4H-SiC in P63mc, C on Si's site next to Si on C's site, 4H polytype, charge +1, spin 1/2, on the hexagonal site of C and the quasi-cubic site of Si, about Cs symmetry, nucleus: C with 3 C at 1.64 to 1.65 Å and 1 Si at 1.84 Å, part of the defect, 1.84 Å from the atom with the most spin by HSE06 -> A_iso(¹³C) -5.34 MHz, dipolar ¹³C hyperfine coupling constant T (A∥ = a_iso + 2T) 0.76 MHz, spin density integrated over the atom's Voronoi cell 0.000 electrons, PAW-sphere s spin population of the atom -0.001 electrons, PAW-sphere p spin population of the atom -0.002 electrons
C in Fd-3m, cubic, defect pair of a Be substitutional and a N substitutional, charge +1, spin 1, about C3v symmetry, nucleus: C with 3 C at 1.49 to 1.51 Å and 1 Be at 1.71 Å, with the most spin, mean of 3 alike by r²SCAN on HSE06 geometries (remark: in a test radical the isotropic part was over 25% off the all-electron value) -> A_iso(¹³C) 27.3 MHz, dipolar ¹³C hyperfine coupling constant T (A∥ = a_iso + 2T) 14.2 MHz